Crystal	Symmetry	Theory	Remark	B/G ratio	Longitudinal sound velocity [km s⁻¹]	Transverse sound velocity [km s⁻¹]	Average sound velocity [km s⁻¹]	Characteristic Debye temperature Θ [K]	Lower limit of lattice thermal conductivity [W m⁻¹ K⁻¹]
Zr2Rh5Sn	Pbam	r²SCAN	metallic, and in good metals electrons carry most of the heat	2.17	5.61	3.00	3.35	396	1.0
Y4P3Te	P63/mmc	r²SCAN	metallic, and in good metals electrons carry most of the heat	1.47	5.71	3.41	3.77	387	0.83
Ba8Rh2F	C2/m	r²SCAN+rVV10	metallic, and in good metals electrons carry most of the heat	1.98	1.93	1.06	1.18	99	0.18
CoIn2Se4	I-42m	r²SCAN+rVV10	-	1.96	3.44	1.89	2.11	210	0.45
Sr2Hf3O8	C2/m	r²SCAN	-	2.33	5.15	2.69	3.01	362	0.96
HSO3F	P212121	r²SCAN+rVV10	-	1.40	3.43	2.08	2.29	300	0.81
Nb4MoSb4	I4/m	r²SCAN	metallic, and in good metals electrons carry most of the heat	1.59	4.54	2.65	2.94	316	0.71
Sr3AlTi2O9	P-3m1	r²SCAN	metallic, and in good metals electrons carry most of the heat	1.62	8.06	4.70	5.21	685	1.9